Calculated properties

Compound & Symmetry & System & Functional & Remark & Result & experiment \\
\hline
MgTeSe & Pmn2₁, orthorhombic & - & optB86b-vdW & - & magnetic moment 0.0 μB/atom & - \\
SrGe(BO₃)₂ & R-3, rhombohedral & - & r2SCAN & - & ρ_calc 4.25 g/cm^3; signed distance to the hull of all other phases (positive above) 6 meV atom⁻¹; cohesion energy 6.07 eV atom⁻¹ & - \\
PbSn3Se4 & P21/m & temperature: 300 & r2SCAN+rVV10 & - & lattice thermal conductivity along [001] at 300 K obtained by solving the BTE with r2SCAN force constants 0.97 W/(m K) & - \\
HgIn₂Se₂ & P-6m2, hexagonal & - & r2SCAN & - & ρ_calc 6.04 g/cm^3; cohesion energy 2.57 eV atom⁻¹ & - \\
Ti₂InP(10-12) surface & P6₃/mmc, hexagonal & - & r2SCAN & - & work function 3.6 eV & - \\
NaPd₃HgPb₄ & P6/mmm, hexagonal & - & r2SCAN & - & theoretical energy band gap 0.0 eV & - \\
BiMgSiBO₆ & P2₁/c, monoclinic & - & MPB, on r2SCAN with the gap of HSE06 & - & shortest anomalous-dispersion wavelength λ_min of a waveguide 618 nm & - \\
NaCaLaZn₃O₆ & P2₁2₁2₁, orthorhombic & - & r2SCAN & - & modulus of rigidity 46 GPa; Young's modulus 114 GPa & - \\
VRuIr₆ & Fm-3m, cubic & - & r2SCAN & - & bandwidth of hyperbolic dispersion 0.00 eV; chroma √(a*² + b*²) 1; perceptual lightness L* 87; a* (+ red, − green) 0.00; b* (yellowness/blueness) -1; lowest principal plasma energy 7.50 eV & - \\
ZnNi2O4 & I41/a & - & r2SCAN+U & - & volume per atom 10 Å^3/atom & - \\
SrLa₄Pb₂GeBi(010) surface & C2/m, monoclinic & - & r2SCAN & - & surface energy γ 0.8 J/m2 & - \\
ScSiTe₃ & R-3, rhombohedral & - & HSE06+D3 & - & theoretical minimum direct energy gap 1.59 eV; ρ_calc 5.37 g/cm^3; signed distance to the hull of all other phases (positive above) -52 meV atom⁻¹ & - \\
LiInS2 & P3m1 & - & r2SCAN with the gap of HSE06, with independent particles & - & largest principal static electronic refractive index n(0) 2.37; E_0 (Wemple-DiDomenico model) 6.4 eV & - \\
tin(II) selenide (SnSe) & R3m, rhombohedral & - & HSE06 & without spin-orbit coupling & theoretical energy band gap 0.2 eV & SnSe (Pnma): band gap = 0.9 eV (indirect) \\
Ag2Au4Bi & Cmcm & start: r²SCAN & G0W0@r2SCAN & - & G0W0 quasiparticle lifetime of electrons 2 eV above the Fermi level 9.8 fs; hot-electron inelastic mean free path at 2 eV calculated with G0W0 8.7 nm; G0W0 hole lifetime at 2 eV 15.6 fs; G0W0 hole inelastic mean free path at 2 eV 7.1 nm; hot-electron inelastic mean free path at 5 eV calculated with G0W0 2.3 nm & - \\
La2BeO4 & Pnma & - & r2SCAN & - & high-frequency dielectric constant ε_∞ 3.73; lowest Γ-point optical vibrational wavenumber 65 cm^-1; max. Gamma-point phonon frequency (incl. LO/TO splitting) 1038 cm^-1; average frequency ω_avg of the polar lattice vibrations 202 cm^-1 & - \\
AcB₄ & P4/mbm, tetragonal & - & r2SCAN & - & volume per atom 12 Å^3/atom & - \\
barium manganate(V) (Ba₃Mn₂O₈) & R-3m, rhombohedral & - & r2SCAN+U & - & maximum local magnetic moment 1.53 Bohr magnetons; magnetization 0.00 T; energy by which FM order is favored over the best competing order -2 meV per magnetic atom & - \\
Zn₃Ge₂As₄P₂H₄ & I-42d, tetragonal & - & r2SCANh & - & ε_s 10 & - \\
orthorhombic dicalcium silicide & - & - & r2SCAN & - & ρ_calc 2.18 g/cm^3; signed distance to the hull of all other phases (positive above) -43 meV atom⁻¹; cohesion energy 3.49 eV atom⁻¹ & density = 2.12 g/cm³ (X-ray) \\
CoPtO₃ & R-3, rhombohedral & - & r2SCAN+U & - & ρ_calc 9.28 g/cm^3 & - \\
Lu2Cu3GaO6 & P63/mcm & - & r2SCAN+U & - & modulus of rigidity 43.3 GPa; Young's modulus 118 GPa & - \\
Sr3CaY2MgSn5O18 & P21/m & - & MPB, on r2SCAN with the gap of HSE06 & - & shortest anomalous-dispersion wavelength λ_min of a waveguide 589 nm & - \\
titanium diselenide (TiSe₂) & P6₃/mmc, hexagonal & - & r2SCAN+D4 & - & E_form -1.2 eV atom⁻¹ & - \\
Ti₃ON(011) surface & Imm2, orthorhombic & - & r2SCAN & - & surface energy γ 2.1 J/m2 & - \\
NbVO₅ & Pnma, orthorhombic & - & HSE06 & - & theoretical minimum direct energy gap 3.31 eV & - \\
Ba2MgF6 & P-3m1 & - & r2SCAN0 & - & theoretical energy band gap 10.9 eV & - \\
Zr₃MnFe₈ & R3m, rhombohedral & - & r2SCAN & - & magnetic moment 1.6 μB/atom & - \\
Bi₂HfO₄S & P4/mmm, tetragonal & - & r2SCAN+rVV10 & - & ρ_calc 9.77 g/cm^3; signed distance to the hull of all other phases (positive above) 56 meV atom⁻¹; cohesion energy 5.37 eV atom⁻¹ & - \\
K₅Fe₈S₁₀ & I4/m, tetragonal & double counting: fixed, bands: r2scan, kelvin: 600 & r2SCAN+DMFT at 600 K with a fixed double counting & - & sensitivity of the electrical resistivity to a factor-of-ten decrease in the assumed scattering rate 0.00 %; paramagnetic PF (DMFT, 600 K) 0.3 μW/(cm K²); κ_el (DMFT, PM phase, T = 600 K) 1.9 W/(m K) & - \\
niobium dioxide (NbO₂) & Pbcn, orthorhombic & - & r2SCAN+rVV10 & - & E_form -2.8 eV atom⁻¹ & Nb2O4 (I41/a): formation enthalpy = -387.8 kcal/mol (298 K) \\
Sr2Pd & Pnma & (001) surface & r2SCAN & - & work function 2.5 eV & - \\